DFT results

With r2SCAN+rVV10, we obtain for As15Sb38Se47 glass (at.%) (remark: a learned potential made the glass) a density of 5.251 g/cm^3, a modulus of elasticity in tension of 20.751 GPa, an average CN of 2.630, an average bond distance of 2.640 Å and a formation energy relative to the pure elements of -0.105 eV per atom.